r2SCAN gives TiMn in Fd-3m a volume magnetization μ0M of 0.81 T and a spin polarization at EF of -2 %.

r2SCAN gives BaU2S5 in I4/mcm a volume magnetization μ0M of 0.24 T.

r2SCAN predicts that Ra2PtAmO6 in Fm-3m has a volume magnetization μ0M of 0.38 T.

r2SCAN gives Cu2RhTeO6 in P-1 a volume magnetization μ0M of 0.095 T.

r2SCAN+U gives Mn3AlO6 in P-1 a volume magnetization μ0M of 0.59 T and a spin polarization at EF of 100 %.

r2SCAN predicts that Na6CuF12 in R-3 has a volume magnetization μ0M of 0.24 T.

r2SCAN predicts that VCrFeGa in F-43m has a volume magnetization μ0M of 0.81 T and a spin polarization at EF of -3 %.

r2SCAN+U predicts that RbK2CrF8 in P2/m has a volume magnetization μ0M of 0.12 T.

r2SCAN gives Ag2BiF6 in Pmn21 a volume magnetization μ0M of 0.085 T and a spin polarization at EF of -100 %.

r2SCAN predicts that SrY in P4/nmm has a volume magnetization μ0M of 0.035 T and a spin polarization at EF of -31 %.

r2SCAN+rVV10 gives PuSnBr5 in P-1 a volume magnetization μ0M of 0.25 T.

r2SCAN gives K2HgPu3O12 in P-1 a volume magnetization μ0M of 0.074 T.

r2SCAN+rVV10 gives Tl2PuS2Cl2 in Cmcm a volume magnetization μ0M of 0.23 T.

r2SCAN+rVV10 gives Na2Ce2US6 in C2/m a volume magnetization μ0M of 0.16 T.

r2SCAN+rVV10 predicts that CsUS2 in R-3m has a volume magnetization μ0M of 0.29 T and a spin polarization at EF of 98 %.

r2SCAN gives PuNF in R-3m a volume magnetization μ0M of 1.10 T.